Calculated properties

DFT-r2SCAN gives cubic Sc6Sn2O in Fm-3m a weight gain in the first step of magnesium uptake of 4.0 %. DFT-r2SCAN gives monoclinic Er6Al2Ge7 in C2/m a weight gain in the first step of magnesium uptake of 4.7 %. DFT-r2SCAN predicts that Zr3TiN in C2/m has a weight gain in the first step of magnesium uptake of 10.9 %. DFT-r2SCAN predicts that orthorhombic La3Ni4P4 in Immm has a weight gain in the first step of magnesium uptake of 6.3 %.